1. silver(III) fluoride (AgF3) (space group Im-3): r2SCAN shifted to the HSE06 gap RI (long-wavelength limit) 3.20, ion-clamped dielectric constant 10.2, refractive index n (λ = 589 nm) 5.39, direct-transition absorption onset at α = 1 × 10⁴ cm⁻¹ 2.32 eV, computed offset of the absorption onset above the band gap 0.31 eV, direct-transition absorption onset at α = 10 × 10⁴ cm⁻¹ 2.32 eV